Calculations on a surface Hf atom (bonded to 6 O; 0.9 Å below the adsorbate-free surface's top heavy atom) beside reacted SiMe3(NHSiMe3) (split into C3H10NSi (on Hf) and C3H9Si (on O)) on clean (001)-oriented monoclinic HfO2 surface (adsorbed at a surface density of 0.95 × 10¹⁴ per cm²) with HSE06 ΔSCF on r2SCAN+rVV10 geometries (remark: its lab check passed, but had no case like this; the surface is metastable, as it has a lower form; its calibration, in a metal, may not carry over; other products may be lower; less sure for a transition metal in a compound) yield a core-level Hf 4f7/2 binding energy (from the vacuum level of the adsorbate-free surface, calibrated to one measured line) of 21.95 eV.